crystal; symmetry; functional; E_f [eV atom⁻¹]
tetragonal LiMgGaF6; #102; r2SCAN meta-GGA; -3.30